| Compound | Symmetry | Case | Method | Remark | Result |
|---|---|---|---|---|---|
| monoclinic gallia | - | (C_O + Si_Ga) complex, charge 0, spin 1/2, on the Ga site with 4 O at a mean 1.84 Å and the O site with 3 Ga at a mean 1.87 Å, about C1 symmetry, nucleus: O with 1 Si at 1.67 Å and 2 Ga at 2.01 to 2.06 Å, 2.8 Å from the atom with the most spin | PBEsol on HSE06 geometries | - | Fermi contact hyperfine coupling a_iso of ¹⁷O -7.93 MHz; ¹⁷O anisotropic HFCC A_aniso (A∥ = A_iso + 2A_aniso) -4.23 MHz; ¹⁷O quadrupolar coupling constant CQ 4.49 MHz; N↑ − N↓ in the atom's Voronoi cell 0.026 electrons |
| MgO | Fm-3m | Rh on Mg's site, charge 0, spin 1/2, about D4h symmetry, nucleus: O with 5 Mg at 2.09 to 2.13 Å and 1 Rh at 2.12 Å, 2.12 Å from the atom with the most spin, mean of 4 alike | PBEsol on HSE06 geometries | - | Fermi contact hyperfine coupling a_iso of ¹⁷O -10.6 MHz; ¹⁷O anisotropic HFCC A_aniso (A∥ = A_iso + 2A_aniso) -2.17 MHz; ¹⁷O quadrupolar coupling constant CQ -3.90 MHz; N↑ − N↓ in the atom's Voronoi cell 0.009 electrons |
| hafnon (hafnium orthosilicate) | - | (F_O + La_Hf) complex, charge -1, spin 1/2, about Cs symmetry, nucleus: O with 1 Si at 1.65 Å and 2 Hf at 2.08 to 2.27 Å, 1.65 Å from the atom with the most spin, mean of 2 alike | r2SCAN on HSE06 geometries | this charge is never the stable one; in a test radical the isotropic part was over 25% off the all-electron value | Fermi contact hyperfine coupling a_iso of ¹⁷O -58.5 MHz; ¹⁷O anisotropic HFCC A_aniso (A∥ = A_iso + 2A_aniso) -8.17 MHz |
| alpha-aluminium oxide | - | point defect Rh_Al, charge +2, spin 1, about C1 symmetry, nucleus: O with 3 Al at 1.91 to 2.08 Å and 1 Rh at 1.94 Å, 1.94 Å from the atom with the most spin | r2SCAN on HSE06 geometries | in a test radical the isotropic part was over 25% off the all-electron value | Fermi contact hyperfine coupling a_iso of ¹⁷O -4.68 MHz; ¹⁷O anisotropic HFCC A_aniso (A∥ = A_iso + 2A_aniso) -4.22 MHz |
| ordered Hf₀.₅Zr₀.₅O₂ | Pc, monoclinic | (Ga_Hf + Ta_Hf) complex, polar orthorhombic phase, Hf and Zr in alternate (001) planes, charge +1, spin 1/2, about C1 symmetry, nucleus: O with 1 Ga at 2.02 Å, 1 Zr at 2.35 Å and 1 Hf at 2.37 Å, with the most spin | PBEsol on HSE06 geometries | a lower, rearranged state exists | Fermi contact hyperfine coupling a_iso of ¹⁷O -24.8 MHz; ¹⁷O anisotropic HFCC A_aniso (A∥ = A_iso + 2A_aniso) -85.7 MHz; ¹⁷O quadrupolar coupling constant CQ -7.96 MHz; N↑ − N↓ in the atom's Voronoi cell 0.576 electrons |
| rutile germanium oxide | - | point defect Cu_Ge, charge 0, spin 3/2, about Cs symmetry, nucleus: O with 2 Ge at 1.84 to 1.86 Å and 1 Cu at 1.93 Å, 1.93 Å from the atom with the most spin | DD-PBE0 on HSE06 geometries | - | Fermi contact hyperfine coupling a_iso of ¹⁷O -22.4 MHz; ¹⁷O anisotropic HFCC A_aniso (A∥ = A_iso + 2A_aniso) -9.09 MHz; ¹⁷O quadrupolar coupling constant CQ 8.50 MHz; N↑ − N↓ in the atom's Voronoi cell 0.151 electrons |
| monoclinic hafnium dioxide | P2₁/c, monoclinic | (Si_Hf + Si_Hf) complex, charge +1, spin 1/2, about C1 symmetry, nucleus: O with 1 Si at 1.75 Å and 2 Hf at 2.27 to 2.59 Å, with the most spin | r2SCAN on HSE06 geometries | in a test radical the isotropic part was over 25% off the all-electron value | Fermi contact hyperfine coupling a_iso of ¹⁷O -81.3 MHz; ¹⁷O anisotropic HFCC A_aniso (A∥ = A_iso + 2A_aniso) -79.8 MHz |
| baddeleyite (zirconium oxide) | - | (Ge_Zr + Ta_Zr) complex, charge 0, spin 1/2, about C1 symmetry, nucleus: O with 3 Zr at 2.10 to 2.22 Å, 2.42 Å from the atom with the most spin | PBEsol on HSE06 geometries | this charge is never the stable one | Fermi contact hyperfine coupling a_iso of ¹⁷O -30.7 MHz; ¹⁷O anisotropic HFCC A_aniso (A∥ = A_iso + 2A_aniso) -8.19 MHz; ¹⁷O quadrupolar coupling constant CQ -1.08 MHz; N↑ − N↓ in the atom's Voronoi cell 0.065 electrons |